Within DFT (PBEsol), AlMo2W [Ama2, #40] (+1.2% axial strain in the [001] direction) is found to have an average volume per atom of 15.1 Å3/atom.
Cu2La2PbO6 [I4/mmm, #139] was studied in SevenNet-0 (machine-learned potential) (remark: without LO-TO splitting), where its top zone-centre optical mode equals 546 1/cm.
Mo2Se3Te [P-3m1, #164] was studied in PET-OMat-S+D3(BJ) (machine-learned potential), where its K0 equals 52 GPa.
Within MACE-MPA-0 (machine-learned potential), HfZrTi2O8 [P422] (-1.5% uniaxial strain along [110]) is found to have a ΔE vs. the undeformed cell of 0.972 meV per atom and a uniaxial stress (+ tensile, − compressive) of -1.949 GPa.
MoWN2 [P-3m1, #164] was studied in PET-OMat-S (machine-learned potential) (remark: without LO-TO splitting), where its top zone-centre optical mode equals 569 1/cm.
Within rev-vdW-DF2, In6P2As3Sb [P3m1] (+3% biaxial strain in the (0001) plane, other dimensions held) is found to have a near-Fermi-level density of states (DOS, window half-width ≈ 0.4 eV) of 0.496 states/eV per atom.
Within PBE0, Mn2SeSO8 [Amm2, #38] (FM spin arrangement) is found to have a theoretical band gap Eg of 4.28 eV.
Within DFT (PBEsol), Ti2NbHfO8 [Pmmm, #47] is found to have a near-Fermi-level density of states (DOS, window half-width ≈ 0.4 eV) of 0.400 states/eV per atom.
MoTaN2 [P3m1, #156] was studied in PET-OMAD-S (machine-learned potential), where its E_f equals -0.58 eV per atom.
Within DFT (PBE), GaCo2CuO4 [C2/m, #12] (remark: doubtful: it includes the strain energy of another functional's geometry) is found to have an E_f of -0.85 eV per atom.
SnMgO3 [C2/m, #12] was studied in rigid-ion Morse (force field), where its average volume per atom equals 12.0 Å3/atom.
Sn3TiS5Se3 [P3m1, #156] was studied in PBE+D3(BJ) (remark: doubtful: the gap is so narrow that the bands may be inverted), where its orientationally averaged effective hole mass (harmonic average) equals 0.182 m_0.
Li3PSeS3 [Aem2, #39] was studied in MACE-MPA-0+D3(BJ) (machine-learned potential), where its isotropic shear modulus μ (Hill approximation) equals 11.88 GPa, its Young's modulus (Voigt–Reuss–Hill average) equals 32.08 GPa, its highest phonon frequency at q = 0 for the cell used in the calculation equals 525.3 1/cm and its ΔE vs. Cm order equals -2.025 meV per atom.
MgZn5O6 [R3] was studied in DFT (PBEsol), where its E_f equals -1.70 eV per atom.
GeSi3 [Fmm2, #42] (-1.5% axial strain in the [001] direction) was studied in SevenNet-l3i5 (machine-learned potential), where its average volume per atom equals 22.2 Å3/atom.
Within DFT (r2SCAN), Ca4NaAsO3 [P-6m2, #187] is found to have an average volume per atom of 23.3 Å3/atom.